{"formula": "Mg₄YPt₂", "sg": "P4₂/mnm, no. 136", "xc": "TM", "density of states N(E) averaged over approximately EF ± 0.4 eV [states/eV per atom]": 0.518}
{"formula": "Ge4Si5C3", "sg": "P3m1", "xc": "DFT (LDA)", "density of states N(E) averaged over approximately EF ± 0.4 eV [states/eV per atom]": 0.171}
{"formula": "ordered InP₀.₈As₀.₂", "sg": "C2/m, no. 12", "case": "neutral indium-site vacancy (V_In) (site 1 of 3), 30-atom cell", "xc": "mBEEF", "density of states N(E) averaged over approximately EF ± 0.4 eV [states/eV per atom]": 0.509}
{"formula": "Ca3Sb2P", "sg": "P63", "xc": "r²SCAN+D4", "density of states N(E) averaged over approximately EF ± 0.4 eV [states/eV per atom]": 0.097, "mixing enthalpy with respect to P6̄2m CaP and P6̄2m CaSb [meV atom⁻¹]": 49.73}
{"formula": "TaPt₂S₅Te", "sg": "Cm, no. 8", "xc": "rev-vdW-DF2", "density of states N(E) averaged over approximately EF ± 0.4 eV [states/eV per atom]": 0.287}
{"formula": "NbRu₅NiAl₅", "sg": "I4̄m2, no. 119", "case": "neutral ruthenium-site vacancy (V_Ru) (next to 6 Al, 2 Nb and 6 Ru), 24-atom cell", "xc": "vdW-DF-cx", "density of states N(E) averaged over approximately EF ± 0.4 eV [states/eV per atom]": 0.392}
{"formula": "Ca₃Cu₈Ga₃", "sg": "P1̄, no. 2", "xc": "DFT (PBEsol)", "density of states N(E) averaged over approximately EF ± 0.4 eV [states/eV per atom]": 0.420}
{"formula": "BaMg₂", "sg": "P6₃/mmc, no. 194", "case": "strontium atom occupying a barium lattice site (Sr_Ba), 1 in 12", "xc": "optB88-vdW", "density of states N(E) averaged over approximately EF ± 0.4 eV [states/eV per atom]": 0.825}
{"formula": "MnPd6In", "sg": "P4/mmm", "case": "neutral Pd-on-In antisite, 32-atom cell", "xc": "optB86b-vdW", "density of states N(E) averaged over approximately EF ± 0.4 eV [states/eV per atom]": 0.964, "spin polarization near EF [%]": 0.84, "net spin magnetic moment per cell [μ_B]": 18.3, "maximum local spin moment [μ_B]": 3.850}
{"formula": "Mn₅Fe₅Ga₂", "sg": "C2/m, no. 12", "case": "molybdenum atom occupying an iron lattice site (Mo_Fe) (next to 3 Fe, 3 Ga and 6 Mn), 20% Mo", "xc": "AM05", "remark": "doubtful", "density of states N(E) averaged over approximately EF ± 0.4 eV [states/eV per atom]": 1.039, "spin polarization near EF [%]": 9.67, "net spin magnetic moment per cell [μ_B]": 6.364, "maximum local spin moment [μ_B]": 1.823}
{"formula": "W2TiVO8", "sg": "Imm2", "xc": "AM05", "density of states N(E) averaged over approximately EF ± 0.4 eV [states/eV per atom]": 0.509}
{"formula": "La₅Si₂Sb", "sg": "Fmmm, no. 69", "case": "gallium atom occupying a silicon lattice site (Ga_Si), 1 in 8", "xc": "hybrid DFT (HSE06)", "remark": "doubtful: this method may have relaxed the cell to another structure than the given one", "density of states N(E) averaged over approximately EF ± 0.4 eV [states/eV per atom]": 0.895}
{"formula": "FeIrRhPd", "sg": "P4mm, no. 99", "case": "neutral iridium-on-rhodium antisite (Ir_Rh), 32-atom cell", "xc": "DFT (LDA)", "density of states N(E) averaged over approximately EF ± 0.4 eV [states/eV per atom]": 1.237, "net spin magnetic moment per cell [μ_B]": 0.077, "maximum local spin moment [μ_B]": 2.617}
{"formula": "Ruddlesden–Popper Sr₃Ru₂O₇", "sg": "Ccce, no. 68", "case": "iron atom occupying a ruthenium lattice site (Fe_Ru), 1 in 8", "xc": "DFT (PBEsol)", "density of states N(E) averaged over approximately EF ± 0.4 eV [states/eV per atom]": 0.407, "spin polarization near EF [%]": -6.88, "net spin magnetic moment per cell [μ_B]": 18.19, "maximum local spin moment [μ_B]": 3.445}
{"formula": "SrPdIn₄", "sg": "P2₁/m, no. 11", "xc": "rVV10", "density of states N(E) averaged over approximately EF ± 0.4 eV [states/eV per atom]": 0.414}
{"formula": "LaYAl₂", "sg": "Fm3̄m, no. 225", "case": "nickel atom occupying an aluminum lattice site (Ni_Al), 1 in 16", "xc": "r²SCAN+rVV10", "density of states N(E) averaged over approximately EF ± 0.4 eV [states/eV per atom]": 0.494}